[DFT (PBEsol)] WGeSi [I4mm], (100) surface, 9.8 Å film: mean distance to the closest neighbouring atom = 2.591 Å, z_max − z_min of the slab's atomic positions = 8.340 Å, shortest interatomic distance d_min = 2.518 Å
[r2SCAN meta-GGA] calcium carbide-II (010), 6.1 Å thick: mean distance to the closest neighbouring atom = 1.663 Å, z_max − z_min of the slab's atomic positions = 4.859 Å, shortest interatomic distance d_min = 1.251 Å
[DFT (PBEsol)] ordered K0.5Li0.5NbSe2 (11-20) [P-3m1], 5.3 Å thick: mean distance to the closest neighbouring atom = 2.604 Å, z_max − z_min of the slab's atomic positions = 4.772 Å, shortest interatomic distance d_min = 2.436 Å
[DFT (PBE)] antifluorite diiridium phosphide (111), 16.1 Å thick: mean distance to the closest neighbouring atom = 2.404 Å, z_max − z_min of the slab's atomic positions = 14.32 Å, shortest interatomic distance d_min = 2.389 Å
[DFT (PBEsol)] HSi3, 2D form, H → Cl in the outermost H layer: mean distance to the closest neighbouring atom = 2.210 Å, thickness d from the bottommost to the topmost atom = 11.18 Å, minimum distance d_min from a substitution site to any atom in the rest of the slab = 2.070 Å
[DFT (PBEsol)] C6Ge5Si (10-10) [P31m], 14.3 Å thick: mean distance to the closest neighbouring atom = 1.743 Å, z_max − z_min of the slab's atomic positions = 13.12 Å, shortest interatomic distance d_min = 1.347 Å
[DFT (PBE)] ordered Sc0.5Al0.5N (110) [P4/mmm], 8.7 Å thick: mean distance to the closest neighbouring atom = 2.078 Å, z_max − z_min of the slab's atomic positions = 6.591 Å, shortest interatomic distance d_min = 1.982 Å
[PBE+D3(BJ)] Janus SnSSe [P3m1], sheet, 4 layers: mean distance to the closest neighbouring atom = 2.642 Å, thickness d from the bottommost to the topmost atom = 20.91 Å, average interlayer spacing = 5.944 Å